At the PET-MAD-S 1.6 (machine-learned potential) level, the (110) surface of WMo4 (space group I4/m) (14.8 Å film) shows a surface energy per unit area of 3.25 J m-2.
At the DFT (LDA) level, a (0001)-oriented surface of WRu3 (space group P63/mmc) (6.5 Å thick) (remark: doubtful: it includes the strain energy of another functional's geometry) shows a surface energy per unit area of 3.22 J m-2.
According to DFT-PBE, the (11-20) surface of pilsenite (Bi4Te3) (space group R-3m) (6.7 Å film) has a surface energy per unit area of 0.37 J m-2.
According to PET-OMat-S (machine-learned potential), a (010)-oriented surface of HfWCo2Si2 (space group Pmc21) (7.1 Å thick) has a surface energy per unit area of 2.48 J m-2.
According to rigid-ion Morse (force field), a (001)-oriented surface of SnGeO4 (space group I41/a) (8.0 Å thick) has a surface energy per unit area of 0.99 J m-2.
At the DFT-PBE level, a (001)-oriented surface of scheelite-type YVO4 (space group I41/a) (8.5 Å thick) shows a surface energy per unit area of 0.62 J m-2.
At the DFT (r2SCAN) level, the (010) surface of W2MoGe2Si4 (space group C2/m) (4.6 Å film) shows a surface energy per unit area of 2.06 J m-2.
According to DFT-PBE, a (100)-oriented surface of TiSiO4 (space group Cmmm) (9.4 Å thick) has a surface energy per unit area of 0.71 J m-2.
At the DFT (LDA) level, a (010)-oriented surface of B27 TiSi (3.6 Å thick) (remark: doubtful: it includes the strain energy of another functional's geometry) shows a surface energy per unit area of 2.42 J m-2.
According to DFT-PBE, the (010) surface of BaSrZn2O2S2 (space group Amm2) (5.8 Å film) (remark: doubtful: it includes the strain energy of another functional's geometry) has a surface energy per unit area of 0.86 J m-2.
At the DFT-PBE level, the (001) surface of W2MoSi6 (space group C222) (6.6 Å film) shows a surface energy per unit area of 2.08 J m-2.
At the LDA (VWN) level, the (10-10) surface of SiAl2 (space group P-3m1) (17.2 Å film) (remark: doubtful: it includes the strain energy of another functional's geometry) shows a surface energy per unit area of 1.00 J m-2.